First-principles data

HfSiO4 (I41/amd), B on Si's site next to P on Si's site, in its lowest form at each charge / HSE06 (remark: not checked against measurements) / E(+/0) - E_VBM 0.95 eV / pressure derivative of the (+1/0) level position above the valence-band maximum -7 meV/GPa / d[EC − ε(+1/0)]/dP 32 meV/GPa
near-interface V_Ga at Al2SiO5/GaN(0001), 6.1 Å into the GaN from interface 1, the Ga face, (0001), of GaN against Al2SiO5, at a site bonded to 4 N / TASK (remark: one site in one model; a metastable level in HSE06; a broken-symmetry spin state; the same calculation in HSE06 missed its lab check) / thermodynamic charge-state transition energy (+1/0) from the valence band top of GaN 0.04 eV
beta-Ga2O3 (C2/m), nearest-neighbor Li_{Ga}–Cl_{O} pair, charge +1, spin 1, on the Ga site with 4 O at a mean 1.84 Å and the O site with 3 Ga at a mean 1.91 Å, about Cs symmetry, nucleus: Li with 3 O at 1.78 to 1.84 Å and 1 Cl at 2.24 Å, part of the defect, 1.84 Å from the atom with the most spin / HSE06 / smallest-magnitude principal value of the ⁷Li hyperfine tensor -0.22 MHz / A(⁷Li) principal value (middle in magnitude) -5.38 MHz / ⁷Li A-tensor eigenvalue with the largest absolute value -6.74 MHz
monoclinic ZrO2 (P21/c), Cl on O's site next to Hf on Zr's site, charge 0, spin 1/2, on the O site with 3 Zr at a mean 2.09 Å, about C1 symmetry, nucleus: Zr with 7 O at 2.06 to 2.29 Å, 3.12 Å from the atom with the most spin / HSE06 (remark: not checked against measurements) / e²qQ/h (⁹¹Zr) -8.26 MHz / asymmetry of the EFG tensor 0.71
diamond cubic Si (Fd-3m), S on Si's site next to S on Si's site, charge +1, spin 1/2, about D3d symmetry, nucleus: Si with 4 Si at 2.35 to 2.37 Å, 5.91 Å from the atom with the most spin, mean of 12 alike / HSE06 (remark: probably depends on the cell's size; sensitive to the k-mesh; the isotropic part lacks core polarization) / ²⁹Si a_iso -10.9 MHz / silicon-29 dipolar hyperfine coupling constant (A∥ − A_iso)/2 -0.37 MHz
NbAl3 (I4/mmm), S trapped at a vacancy of Nb, S next to 8 Al, including the vacancy's formation, S taken from S2 gas, removed Nb referred to the pure element / PBEsol on rescaled r²SCAN geometries (remark: not checked against measurements) / solution energy E_sol excluding zero-point energy 1.12 eV / solution energy including r2SCAN zero-point energy 1.14 eV
wurtzite ZnO (P63mc), In on Zn's site next to N on O's site, charge +1, spin 1/2, about C1 symmetry, nucleus: Zn with 3 O at 1.96 to 1.99 Å and 1 N at 1.98 Å, 1.98 Å from the atom with the most spin / DD-PBE0 on HSE06 geometries / zinc-67 nuclear quadrupole coupling constant (NQCC) 8.54 MHz / site spin magnetisation (Voronoi-cell integration) 0.018 electrons
Si2Cl6 on hydroxylated m-HfO2(-111) (2.3 terminal OH, 2.3 bridging OH, 2.3 H2O per nm²), coverage 0.76 per nm², intact / ωB97M-V//r²SCAN+rVV10 (remark: not checked against measurements; at best metastable, as a reacted form is lower in r2SCAN+rVV10; a bond of the surface opens) / adsorption energy E_ads (negative = exothermic) -1.94 eV
sinoite (Si2N2O), nearest-neighbor N_{O}–C_{N} pair, charge +1, spin 1/2, about C1 symmetry, nucleus: Si with 1 O at 1.62 Å and 3 N at 1.72 to 1.76 Å, 5.57 Å from the atom with the most spin / HSE06 (remark: the isotropic part lacks core polarization) / ²⁹Si principal hyperfine coupling constant (smallest in magnitude) -6.80 MHz / median-magnitude eigenvalue of A(²⁹Si) -6.87 MHz / ²⁹Si A-tensor eigenvalue of greatest magnitude -9.52 MHz
Cu (Fm-3m), interstitial Br, under 1 bar each of HBr and H2, if no compound forms / PBEsol on rescaled r²SCAN geometries (remark: not checked against measurements; the small cell strains the interstitial, raising its energy) / log₁₀ ceq (dissolved Br atoms per host atom, T = 100 °C) -84.4 / log₁₀ ceq (dissolved Br atoms per host atom, T = 400 °C) -48.4 / log₁₀ ceq (dissolved Br atoms per host atom, T = 800 °C) -31.6
gas-phase oxidative addition of HBr to Rh(Me-amd)(CO) to give RhH(Me-amd)Br(CO), Me-amd: N,N'-dimethylacetamidinate / ωB97M-V//ωB97X-D3(BJ) (remark: this method missed its lab check on transition metals' reaction enthalpies) / enthalpy change from reactants to products at 298 K -156.1 kJ/mol / reaction Gibbs energy ΔrG at 100 °C and 1 bar -100.0 kJ/mol / reaction Gibbs energy ΔrG at 200 °C and 1 bar -84.6 kJ/mol / reaction Gibbs energy ΔrG at 300 °C and 1 bar -69.2 kJ/mol / reaction Gibbs energy ΔrG at 400 °C and 1 bar -53.9 kJ/mol
a 5-atom Sn cluster on W(110), with half a layer of O in threefold hollows (2×1), lowest form found, unreacted with the surface / PBEsol (remark: the same calculation in r2SCAN+rVV10 missed its lab check; the program warned about an electronic state; the flat form isn't level) / per-atom atomisation energy of the adsorbed cluster into gas-phase atoms, leaving the clean slab 3.67 eV